| Compound | Space group | Method | Remark | YTaO₄–YNbO₄ mixing energy (Cmmm endmembers as reference) [meV atom⁻¹] |
|---|---|---|---|---|
| Y₂TaNbO₈ | Immm | DFT (LDA) | doubtful: it includes the strain energy of another functional's geometry | -0.041 |